Calculated properties

We ran DFT-LDA on Mo5Ti4 [Fmmm] and found that its density of states within about 0.4 eV of the Fermi energy is 1.218 states/eV per atom.